DFT results

DFT (r2SCAN) run on diamond cubic Si, (Sb_Si–C_i) defect complex, charge -1, Cs symmetry, local vibrational mode: the highest of 3 finished: harmonic wavenumber = 1021 cm⁻¹, harmonic frequency calculated in the 64-atom host supercell with one k-point = 1050 cm⁻¹, harmonic frequency with ¹³C substituted for ¹²C at the defect C atom = 988 cm⁻¹
DFT-PBEsol run on α-cristobalite SiO2(101) surface with 4.9 single silanol groups per nm², band of the rock of SiH2 bonded to I and O (mixed with the twist of SiH2 bonded to I and O; skeletal bend at SiH2 bonded to I and O; one mode per cell) at the reacting site before the step O-SiH2I* + H2O → O-SiH2(OH)* + HI (earlier: SiH2I2 binds at O-H and loses I as HI), 1.6 nm² per periodic cell (remark: such values missed their lab check in r2SCAN+rVV10) finished: harmonic wavenumber = 547 cm⁻¹
DFT-PBEsol run on β-Si3N4(0001) surface terminated with 6.0 NH2 and 6.0 NH per nm², band of the umbrella of SiH3 bonded to N (mixed with the antisymmetric deformation of SiH3 bonded to N; one mode per cell) at the reacting site after the step N-H* + SiH3(NiPr2) → N-SiH3* + HNiPr2, 1.5 nm² per periodic cell (remark: such values missed their lab check in r2SCAN+rVV10; the product may have lower forms) finished: harmonic wavenumber = 946 cm⁻¹
RPBE at r2SCAN's lattice run on bixbyite In2O3, (C_O–Mo_In) defect complex, charge +1, C1 symmetry, local vibrational mode: the only one, mainly a stretch of Mo-C (remark: its lab check passed, but had no case like this) finished: harmonic wavenumber = 978 cm⁻¹
DFT-PBEsol run on hydroxylated m-HfO2(-111) (2.3 terminal OH and 2.3 μ-OH per nm²), band of the skeletal bend at Hf bonded to F and six O (mixed with the skeletal bend at W bonded to five F and two O; Hf-O stretch of OH bonded to two Hf; the 3rd highest in wavenumber of 4 such; 2 modes per cell) at the reacting site after the step O-H* + WF6 → O-WF5* + HF, 1.3 nm² per periodic cell (remark: such values missed their lab check in r2SCAN+rVV10; the product may have lower forms; less sure, as it couples to atoms that were held) finished: intensity-weighted band centre (harmonic) = 490 cm⁻¹